Computed values

With r2SCAN meta-GGA, we obtain for a (010) slab of orthorhombic Mn2CoGe in Imm2 a surface energy of 1.53 J/m2.